crystal; case; functional; remark; result
amorphous In-Ga-Zn-O (In:Ga:Zn = 1:3:6); Ga atom (bonded to 4 O at 1.83 to 1.93 Å), quenched sample no. 7, free of defects; LAK on r2SCAN geometries; "such values missed their lab check; a learned potential made the glass"; ⁷¹Ga quadrupolar coupling constant C_Q 17.2 MHz
amorphous Ga-Zn oxide (Ga:Zn = 5:1); "Ga atom (bonded to 5 O; 3.66 Å from the defect) at an O vacancy holding one H (charge -1; as H on metal; the missing O was bonded to 3 Ga; nearest metals Ga at 1.5 Å, Ga at 1.5 Å, Ga at 1.8 Å, Ga at 3.3 Å and Ga at 3.5 Å)"; LAK on r2SCAN geometries; "such values missed their lab check; a learned potential made the glass; metals trap two of the electrons; the sign means little, as η is near 1"; ⁷¹Ga quadrupolar coupling constant C_Q 7.6 MHz
amorphous In-Ga-Zn oxide (In:Ga:Zn = 2:1:2); "Ga atom (bonded to 5 O; 3.84 Å from the defect) at an O vacancy holding one H (charge -1; as H on metal; the missing O was bonded to 1 In, 1 Ga and 1 Zn; nearest metals Ga at 1.8 Å, Zn at 1.9 Å, Zn at 2.5 Å, In at 2.7 Å and Ga at 3.6 Å)"; r2SCAN; "such values missed their lab check; a learned potential made the glass; it may ionize in a larger cell; metals trap two of the electrons, and in HSE06 such forms are almost never as stable as charge +1"; "⁷¹Ga quadrupolar coupling constant C_Q -20.3 MHz; η (EFG) 0.82"
amorphous gallium-zinc oxide (2:1 Ga:Zn); "Ga atom (bonded to 4 O; 3.08 Å from the defect) at an O vacancy holding one H (charge +1; as H on metal; the missing O was bonded to 2 Ga and 1 Zn; nearest metals Ga at 1.7 Å, Zn at 2.0 Å, Ga at 2.5 Å, Zn at 2.9 Å and Ga at 3.1 Å)"; HSE06 on r2SCAN geometries; "such values missed their lab check; a learned potential made the glass; includes a lasting rearrangement of the glass; the sign means little, as η is near 1"; ⁷¹Ga quadrupolar coupling constant C_Q 10.4 MHz